{"formula": "Pb7Tl2Na2Cs4", "sg": "C2, No. 5", "xc": "DFT-r2SCAN", "magnetic moment per atom [Bohr magnetons per atom]": 0.00}
{"formula": "Nb2AsN", "sg": "P6_3/mmc, No. 194", "xc": "DFT-PBE", "magnetic moment per atom [Bohr magnetons per atom]": 0.00}
{"formula": "Nb2LiSe", "sg": "P4/nmm, No. 129", "xc": "r²SCAN+rVV10", "magnetic moment per atom [Bohr magnetons per atom]": 0.00}
{"formula": "RhInS3", "sg": "R-3, No. 148", "xc": "r²SCANh", "magnetic moment per atom [Bohr magnetons per atom]": 0.00}
{"formula": "CuCs2O2", "sg": "Imma, No. 74", "xc": "DFT-r2SCAN", "magnetic moment per atom [Bohr magnetons per atom]": 0.00}
{"formula": "Fe3Co6Ge3O16", "sg": "Cm, No. 8", "xc": "r²SCAN+U", "remark": "the magnetic order is undecided", "magnetic moment per atom [Bohr magnetons per atom]": 0.93}
{"formula": "FeNiSi", "sg": "Pnma", "xc": "DFT-PBE", "magnetic moment per atom [Bohr magnetons per atom]": 0.57}
{"formula": "Na2LiGa", "sg": "Fm-3m", "xc": "DFT-r2SCAN", "magnetic moment per atom [Bohr magnetons per atom]": 0.00}
{"formula": "Al2Ca4Si2O11", "sg": "C2, No. 5", "xc": "DFT-r2SCAN", "magnetic moment per atom [Bohr magnetons per atom]": 0.00}
{"formula": "CuBi2PbO5", "sg": "P-1, No. 2", "xc": "DFT-r2SCAN", "magnetic moment per atom [Bohr magnetons per atom]": 0.00}
{"formula": "OsMn3H", "sg": "P6_3/mmc, No. 194", "xc": "DFT-r2SCAN", "magnetic moment per atom [Bohr magnetons per atom]": 0.00}
{"formula": "Ni6Si2B", "sg": "P-62m, No. 189", "xc": "DFT-PBE", "magnetic moment per atom [Bohr magnetons per atom]": 0.00}
{"formula": "Hg3Tl2Se3S", "sg": "C2, No. 5", "xc": "r²SCAN+rVV10", "magnetic moment per atom [Bohr magnetons per atom]": 0.00}
{"formula": "pyroxmangite (MnSiO3)", "xc": "r²SCAN+U", "remark": "the magnetic order is undecided", "magnetic moment per atom [Bohr magnetons per atom]": 0.43}
{"formula": "MnCuF4", "sg": "P2_1/c, No. 14", "xc": "PBE+U", "magnetic moment per atom [Bohr magnetons per atom]": 0.67}
{"formula": "PaSe2Cl", "sg": "P2_1/m, No. 11", "xc": "DFT-r2SCAN", "magnetic moment per atom [Bohr magnetons per atom]": 0.00}
{"formula": "BiKSe2", "sg": "R-3m, No. 166", "xc": "r²SCAN+rVV10", "magnetic moment per atom [Bohr magnetons per atom]": 0.00}
{"formula": "Be5Ge3Si2N10", "sg": "Cm, No. 8", "xc": "DFT-PBE", "magnetic moment per atom [Bohr magnetons per atom]": 0.00}
{"formula": "OsVP", "sg": "Pnma, No. 62", "xc": "DFT-r2SCAN", "magnetic moment per atom [Bohr magnetons per atom]": 0.00}
{"formula": "PtPdNi4", "sg": "P4/mmm, No. 123", "xc": "DFT-r2SCAN", "magnetic moment per atom [Bohr magnetons per atom]": 0.67}
{"formula": "Cd2Co6Th3Y8", "sg": "Cm, No. 8", "xc": "DFT-r2SCAN", "magnetic moment per atom [Bohr magnetons per atom]": 0.04}
{"formula": "BiSrO2Cl", "sg": "P4/mmm, No. 123", "xc": "r²SCAN+rVV10", "magnetic moment per atom [Bohr magnetons per atom]": 0.00}
{"formula": "γ-Ca3P2O8", "xc": "r²SCANh", "magnetic moment per atom [Bohr magnetons per atom]": 0.00}
{"formula": "AlTlI4", "sg": "Pmn2_1, No. 31", "xc": "HSEsol", "magnetic moment per atom [Bohr magnetons per atom]": 0.00}
{"formula": "In4RhRuLu3", "sg": "P-6, No. 174", "xc": "DFT-r2SCAN", "magnetic moment per atom [Bohr magnetons per atom]": 0.00}
{"formula": "Ag2SrBr4", "sg": "C2/m, No. 12", "xc": "HSEsol", "magnetic moment per atom [Bohr magnetons per atom]": 0.00}
{"formula": "SnMgSrF6", "sg": "Pmn2_1, No. 31", "xc": "r²SCAN+rVV10", "magnetic moment per atom [Bohr magnetons per atom]": 0.00}
{"formula": "HfBaP2", "sg": "R-3m, No. 166", "xc": "DFT-r2SCAN", "magnetic moment per atom [Bohr magnetons per atom]": 0.00}
{"formula": "Al4Ni4GeSi", "sg": "P3m1, No. 156", "xc": "DFT-r2SCAN", "magnetic moment per atom [Bohr magnetons per atom]": 0.00}
{"formula": "Pd3LiNa2", "sg": "P6_3/mmc, No. 194", "xc": "DFT-r2SCAN", "magnetic moment per atom [Bohr magnetons per atom]": 0.00}
{"formula": "Ba2NaO", "sg": "Cmme, No. 67", "xc": "DFT-PBE", "magnetic moment per atom [Bohr magnetons per atom]": 0.00}
{"formula": "Na2Fe3O6", "sg": "P-1", "xc": "r²SCAN+U+rVV10", "magnetic moment per atom [Bohr magnetons per atom]": 0.00}